Calculated properties

Within r2SCAN+D3(BJ), P substituting for S (site 2 of 7) in Pt3SnSeS7 (P1) (1 in 28) is found to have a lattice constant a of 3.604 Å, a length of lattice vector b of 6.236 Å, a unit cell dimension c of 11.16 Å, a mean dopant-site bond length (CN = 3) of 2.360 Å and a relative variation of the volume per atom of -1.691 %.